Calculated properties

| crystal | case | method | remark | transition-state energy referenced to the reactants at infinite separation [eV] | barrier height measured from the adsorbed state [eV] |
|---|---|---|---|---|---|
| amorphous Si3N4 with 4.3 NH2 and 4.3 NH per nm² | reaction [C5H7O2]* + Ru(dmpd)2 → dmpd* + [C5H7O2]Ru(dmpd) (Ru(dmpd)2 = bis(2,4-dimethylpentadienyl)ruthenium) at a full inhibitor layer of acetylacetone (enol) (bound by Hacac + NH2* → C5H7O2* + NH3; 3.4 per nm²), 1.16 nm² cell | r²SCAN+rVV10 | not checked against measurements; from a constrained structure, not a true saddle; its edge-sharing tetrahedra may be unusually reactive; one patch of a glass that a learned potential made; the slab has a lower form | 7.14 | 7.82 |